Calculated properties

| Compound | System | Method | Remark | Bader effective charge of titanium in the ground state [e] | q_Bader(Ti) with the core hole (hole charge included) [e] | Spread of initial-state Ti 2p3/2 binding-energy shifts over like sites (maximum minus minimum) [eV] |
|---|---|---|---|---|---|---|
| pristine (001) facet of C54-type TiSi₂ | surface Ti atom (bonded to 8 Si, and to Cl of the adsorbate; level with the adsorbate-free surface's top heavy atom; one of 3 alike) beside intact adsorbed Si2Cl6, surface coverage 0.64 nm⁻² | r2SCAN on r2SCAN+rVV10 geometries | the thin slab distorts; the surface is metastable, as it has a lower form; partly dissociated, with a bond stretched by over 18%; at best metastable, as a reacted form is lower; a bond of the surface opens | 1.28 | 0.88 | 0.08 |